Simulation summary

Q: What does r²SCAN+rVV10 give for amorphous Si77Ca23 oxynitride with 77% N (remark: a learned potential made the glass)?
A: The mass density is 2.961 g cm⁻³, the Young's modulus is 160 GPa, the average number of nearest neighbors per cation is 4.49, the mean nearest-neighbour bond distance is 1.966 Å and the energy of formation is -1.62 eV/atom.

Task: estimate the r²SCAN+rVV10 result for Hf0.94Al0.06OxNy glass (N/(N+O) = 0.26) (remark: a learned potential made the glass).
Answer: mass density 9.500 g cm⁻³, Young's modulus 158 GPa, average number of nearest neighbors per cation 5.98, mean nearest-neighbour bond distance 2.108 Å and energy of formation -3.13 eV/atom

Task: estimate the a learned potential result for As27Ge31Se29.4Te12.6 glass.
Answer: mass density 4.691 g cm⁻³, number density of atoms 34.44 atoms/nm³ and average coordination 2.926

Task: estimate the r²SCAN+rVV10 result for amorphous As17Sb13Se44Te26 (remark: a learned potential made the glass).
Answer: mass density 5.108 g cm⁻³, Young's modulus 17.4 GPa, mean nearest-neighbour bond distance 2.605 Å and energy of formation -0.0266 eV/atom

Q: What does r²SCAN+rVV10 give for Al0.55Ca0.26P0.19O1.56 glass (remark: a learned potential made the glass)?
A: The mass density is 2.930 g cm⁻³, the Young's modulus is 95.1 GPa, the average number of nearest neighbors per cation is 4.83, the mean nearest-neighbour bond distance is 1.961 Å and the energy of formation is -3.13 eV/atom.

Q: What does r²SCAN+rVV10 give for amorphous Nb60La40 oxide (remark: a learned potential made the glass)?
A: The mass density is 5.263 g cm⁻³, the Young's modulus is 71.2 GPa, the average number of nearest neighbors per cation is 6.44, the mean nearest-neighbour bond distance is 2.226 Å and the energy of formation is -3.25 eV/atom.

Q: What does r²SCAN+rVV10 give for Si0.55Y0.28Al0.17OxNy glass (N/(N+O) = 0.32) (remark: a learned potential made the glass)?
A: The mass density is 3.581 g cm⁻³, the Young's modulus is 121 GPa, the average number of nearest neighbors per cation is 4.75, the mean nearest-neighbour bond distance is 1.964 Å and the energy of formation is -2.62 eV/atom.

Q: What does r²SCAN+rVV10 give for Zn0.65Al0.14Si0.13Sn0.08O1.28 glass (remark: a learned potential made the glass)?
A: The mass density is 4.892 g cm⁻³, the Young's modulus is 102 GPa, the average number of nearest neighbors per cation is 4.37, the mean nearest-neighbour bond distance is 1.933 Å and the energy of formation is -2.08 eV/atom.

Task: estimate the r²SCAN+rVV10 result for Ge11Si25Te64 glass (remark: a learned potential made the glass).
Answer: mass density 4.607 g cm⁻³, Young's modulus 18.8 GPa, mean coordination number ⟨r⟩ 2.74, mean nearest-neighbour bond distance 2.569 Å and energy of formation 0.0275 eV/atom

Q: What does r²SCAN+rVV10 give for Ti0.61Nb0.16Ta0.05Te0.18O2.105 glass (remark: a learned potential made the glass)?
A: The mass density is 4.602 g cm⁻³, the Young's modulus is 95.3 GPa, the average number of nearest neighbors per cation is 5.36, the mean nearest-neighbour bond distance is 1.944 Å and the energy of formation is -2.82 eV/atom.

Task: estimate the r²SCAN+rVV10 result for In19Se81 glass (remark: a learned potential made the glass).
Answer: mass density 4.876 g cm⁻³, Young's modulus 21.4 GPa, mean coordination number ⟨r⟩ 2.80, mean nearest-neighbour bond distance 2.573 Å and energy of formation -0.206 eV/atom

Task: estimate the r²SCAN+rVV10 result for As30Ge29Se41 glass (remark: a learned potential made the glass).
Answer: mass density 4.595 g cm⁻³, Young's modulus 26.2 GPa, mean coordination number ⟨r⟩ 2.86, mean nearest-neighbour bond distance 2.438 Å and energy of formation -0.0737 eV/atom